compound; space group; case; theory; workfunction [eV]
Rh3Zn2Sb (rhodium zinc antimonide); P-3m1, No. 164; (11-20) face, t_film = 4.3 Å; GGA-PBEsol; 4.7
GdPdBi; -; (110) film, about 12 Å thick; HSE; 3.5
BaMg; -; (101) film, about 12 Å thick; GGA-PBEsol; 2.5
intermetallic MgTiAu4 (110); P4/mmm, No. 123; t_film = 9.6 Å; r²SCAN+SOC; 4.5